DFT results

We ran r2SCAN on GdBi₃O₆ (space group Ia3̄) and found that its calculated minimum vertical gap between the valence and conduction bands is 2.95 eV.

When monoclinic indium germanate is calculated with QSGW with the vertex, the vertex-corrected QSGW band gap is 5.47 eV and the smallest direct gap in vertex-corrected quasiparticle self-consistent GW is 5.53 eV. Experimentally, it has a band gap of 4.43 eV.

We ran r2SCANh on Sr₃Bi₂Al₂O₃ (space group P6₃) and found that its net spin moment is 0.00 μB/atom.

When interstitial H in beta-MoGe2 (space group I4/mmm) is calculated with r2SCAN, the binding energy (BE) of one additional H atom is -1.06 eV, the ΔV_rel(H_i) is 3.9 Å³ and the total magnetic moment of the cell with one extra H atom relative to the pristine cell is 0.00 μB.

When BaSnN₂ (space group P4/nmm) is calculated with HSE06, the calculated minimum vertical gap between the valence and conduction bands is 1.13 eV, the calculated E_gap with SO coupling is 1.01 eV, the D_calc is 6.67 g/cm³ and the signed distance to the hull of all other phases (positive above) is 240 meV atom⁻¹.

When HfGe2O6 (space group Pbcn) is calculated with G0W0 with spin-orbit coupling, the calculated energy band gap is 5.44 eV.

When a (100)-oriented Sr₈Zn₄Ta₃SbO₂₀F₄ surface (space group P1) is calculated with r2SCAN+rVV10, the γ_surf is 1.19 J/m2.

When Li₂Ni₂Ga₂Ge (space group R3m) is calculated with r2SCAN, the volume is 12.7 Å^3/atom.

We ran r2SCAN+rVV10 on rock-salt zirconium monophosphide and found that its modulus of elasticity in shear is 85 GPa and its E-modulus is 214 GPa.

We ran r2SCAN on Li₂₉Mg₂O(CN₂)₁₅(NH₂) (space group Cm) and found that its D_calc is 1.55 g/cm³, its signed distance to the hull of all other phases (positive above) is 35 meV atom⁻¹ and its atomisation energy per atom is 4.77 eV atom⁻¹.

We ran r2SCAN on Hf6W3Mo2Re6Zn (space group R-3m) and found that its E_f is -0.30 eV atom⁻¹.

When a (112̄)-oriented Sc₂Fe₂RuAl surface (space group C2/m) is calculated with r2SCAN, the γ_surf is 1.93 J/m2.

When SrMgBe4N4 (space group P4cc) is calculated with HSE06, the calculated minimum vertical gap between the valence and conduction bands is 3.36 eV, the calculated E_gap with SO coupling is 3.15 eV, the D_calc is 2.83 g/cm³ and the signed distance to the hull of all other phases (positive above) is 160 meV atom⁻¹.

We ran RPBE on a (112̄)-oriented Ni₇Pd₃ surface (space group C2/m) (remark: on (11−2), C next to Ni, O to Ni and Pd) and found that its dissociative chemisorption energy of CO₂ with fragments on neighbouring sites at the RPBE level is 0.09 eV.

We ran r2SCAN on Ti4ON3 (space group R-3m) and found that its calculated energy band gap is 0.00 eV.

When a S vacancy defect in GeSeS (space group P2₁/c) is calculated with the study of a defect in HSE06 (with r2SCAN+rVV10's lattice and size correction), the HSE06 donor charge transition level below the conduction band minimum is 2.37 eV and the energy distance from the S vacancy's deepest charge transition level to the closer band edge with the HSE06 hybrid functional is 0.43 eV.